First-principles data

formula & symmetry & method & incompressibility [GPa] \\
\hline
TiTaCo6 & Fm-3m & PET-OMat-S (machine-learned potential) & 210 \\